DFT results

DFT-PBEsol gives a Mg atom occupying an As lattice site in Cu3AsS4 (I-42m) (substituted fraction x = 1/4) a density of electronic states g(E) within roughly 0.4 eV on either side of the Fermi level of 0.459 states/eV per atom. r²SCAN+SOC predicts that the neutral vanadium vacancy in VHf3C4 (Pm-3m) (periodic cell with 32 atoms) has a density of electronic states g(E) within roughly 0.4 eV on either side of the Fermi level of 0.247 states/eV per atom. DFT-r2SCAN gives Nb substituting for V (next to 4 Mo, 4 Pd and 6 V) in V3Mo2Pd (P4/mmm) (1 in 12) a density of electronic states g(E) within roughly 0.4 eV on either side of the Fermi level of 0.893 states/eV per atom. DFT-PBEsol predicts that Ru substituting for Rh in Heusler Rh2CuSn (Fm-3m) (1 in 16) has a density of electronic states g(E) within roughly 0.4 eV on either side of the Fermi level of 0.580 states/eV per atom. DFT-HSE06 gives a Ga atom occupying a Sn lattice site (8-fold site) in Sn3PtBa (I4mm) (substituted fraction x = 1/15) a density of electronic states g(E) within roughly 0.4 eV on either side of the Fermi level of 0.298 states/eV per atom. DFT-r2SCAN gives the neutral Ti vacancy in AlTi2HfN (Cmcm) (periodic cell with 30 atoms) a density of electronic states g(E) within roughly 0.4 eV on either side of the Fermi level of 0.567 states/eV per atom. HSE06+D3(BJ) gives a Se atom occupying a S lattice site (next to 1 Mo and 2 Re) in ReMo2NbS8 (Pmm2) (substituted fraction x = 1/16) (remark: doubtful: the cells may differ in a second way, such as a distortion that only some of them made, so their differences needn't come from the stated change) a density of electronic states g(E) within roughly 0.4 eV on either side of the Fermi level of 0.228 states/eV per atom. HSEsol predicts that a Fe atom occupying a Mo lattice site in Co4Rh2MoW (Amm2) (substituted fraction x = 1/4) has a density of electronic states g(E) within roughly 0.4 eV on either side of the Fermi level of 0.414 states/eV per atom, a spin polarization around the Fermi energy of -2.07 %, a total spin magnetic moment of the cell of 23.93 μB and a largest local magnetic moment (spin contribution) of 3.439 μB. DFT (LDA) predicts that Al5NiLa3 (P-62m) has a density of electronic states g(E) within roughly 0.4 eV on either side of the Fermi level of 0.681 states/eV per atom. DFT-r2SCAN gives ScTaNi4Ga2 (Amm2) a density of electronic states g(E) within roughly 0.4 eV on either side of the Fermi level of 0.544 states/eV per atom. OFR2 gives neutral antisite Te on the S sublattice (site 1 of 4) in SnHfS2Te2 (P3m1) (periodic cell with 36 atoms) a density of electronic states g(E) within roughly 0.4 eV on either side of the Fermi level of 0.331 states/eV per atom. r²SCAN+D3(BJ) gives Mo2Ta3 (R-3m) a density of electronic states g(E) within roughly 0.4 eV on either side of the Fermi level of 0.713 states/eV per atom. MS-B86bl gives neutral antisite Mo on the W sublattice (next to 4 Mo and 4 W) in MoW3 (Fm-3m) (periodic cell with 32 atoms) (remark: doubtful) a density of electronic states g(E) within roughly 0.4 eV on either side of the Fermi level of 0.558 states/eV per atom. DFT-r2SCAN predicts that a neutral Au vacancy in Mg3Pt2Au (P4/mmm) (54-atom cell) (remark: doubtful) has a density of electronic states g(E) within roughly 0.4 eV on either side of the Fermi level of 0.240 states/eV per atom. DFT-PBEsol predicts that the neutral W vacancy (next to 3 Mo and 5 W) in Mo3W4 (C2/m) (periodic cell with 28 atoms) has a density of electronic states g(E) within roughly 0.4 eV on either side of the Fermi level of 0.547 states/eV per atom. DFT-PBEsol gives Heusler SnPd2Mn a density of electronic states g(E) within roughly 0.4 eV on either side of the Fermi level of 0.479 states/eV per atom, a spin polarization around the Fermi energy of -21.21 % and a largest local magnetic moment (spin contribution) of 3.950 μB. In experiments on SnPd2Mn (Fm-3m), the ordered moment is 4.2 μB (for Mn). r²SCAN+SOC gives a Si atom occupying an Al lattice site in Cr3Si-type AlMo3 (substituted fraction x = 1/8) a density of electronic states g(E) within roughly 0.4 eV on either side of the Fermi level of 0.439 states/eV per atom. DFT-r2SCAN predicts that Al8AgWTi2 (P4mm) has a density of electronic states g(E) within roughly 0.4 eV on either side of the Fermi level of 0.477 states/eV per atom, a spin polarization around the Fermi energy of 1.68 % and a largest local magnetic moment (spin contribution) of 0.737 μB. vdW-DF-C09 gives neutral antisite Ta on the Zr sublattice (site 3 of 3) in WTaZr3C5 (Cm) (periodic cell with 30 atoms) a density of electronic states g(E) within roughly 0.4 eV on either side of the Fermi level of 0.279 states/eV per atom. SCAN gives the neutral Mn vacancy (site 2 of 2) in Mn2Nb Laves phase (periodic cell with 36 atoms) a density of electronic states g(E) within roughly 0.4 eV on either side of the Fermi level of 1.290 states/eV per atom. DFT-r2SCAN predicts that a neutral P vacancy (site 2 of 2) in Sc8P3S4 (C2/m) (30-atom cell) has a density of electronic states g(E) within roughly 0.4 eV on either side of the Fermi level of 0.453 states/eV per atom. r²SCAN+SOC gives L12 Ni3Ge (Pm-3m) a density of electronic states g(E) within roughly 0.4 eV on either side of the Fermi level of 0.647 states/eV per atom. r²SCAN+SOC gives Al4Pt2Rh (C2/m) a density of electronic states g(E) within roughly 0.4 eV on either side of the Fermi level of 0.158 states/eV per atom. DFT-PBEsol gives Co4Ca4B3C (I4mm) a density of electronic states g(E) within roughly 0.4 eV on either side of the Fermi level of 0.477 states/eV per atom and a formation energy referenced to the P4/nmm phases of CaCoC and CaCoB of 1.591 meV per atom.